DFT results

We ran DFT (LDA) on In2AuPd [Fm-3m] (in the PdNiIn2 lattice) and found that its lowest zone-center optical phonon frequency (negative if imaginary) is 122.4 cm-1.

We ran DFT-PBEsol on PtCu4 [I4/m] and found that its DOS near EF (about ±0.2 eV) is 0.330 states/eV per atom, its GH is 55.93 GPa, its aggregate Young's modulus Y (VRH) is 152.8 GPa, its stiffness matrix element C11 is 252.0 GPa, its stiffness matrix element C12 is 152.1 GPa and its stiffness matrix element C13 is 168.7 GPa.

We ran DFT-PBEsol on Mo3ZrCN3 [P3m1] and found that its bulk modulus B is 335 GPa.

When YSc2GaN4 [Pmmm] is calculated with DFT-PBEsol (remark: without LO-TO splitting), the highest Γ-point phonon frequency is 607 cm-1.

When BiIn2Pt4Ti4Sb [I-4] (uniaxial [110] strain of +1.5%) is calculated with r2SCAN+D3(BJ)-ATM, the atomic volume is 20.1 Å^3/atom.

When In6Pd [P4/mmm] is calculated with BEEF-vdW, the atomic volume is 26.7 Å^3/atom.

When SnIn2Ca3 [Cmmm] is calculated with rev-vdW-DF2, the atomic volume is 28.4 Å^3/atom.

When AuFeF6 [R-3] (under biaxial strain of -0.8% in the (10-10) plane) is calculated with DFT-PBEsol, the maximum local spin moment is 3.481 μB, the strain energy is 0.284 meV atom⁻¹ and the avg. in-plane stress (+ = tension) is -0.385 GPa.